Formula & Space group & Case & Functional & Remark & Result \\
\hline
trigonal B2NP & P3m1 & +2% biaxial strain parallel to (11-20), zero out-of-plane strain & GFN1-xTB (tight binding) & - & energy relative to the unstrained structure 12.71 meV per atom; avg. in-plane stress (+ = tension) 10.79 GPa \\
Sb2Se2Te & - & freestanding sheet, +2.25% equibiaxial in-plane strain & revPBE+SOC & doubtful: it includes the strain energy of another functional's geometry & energy relative to the unstrained structure -9.218 meV per atom \\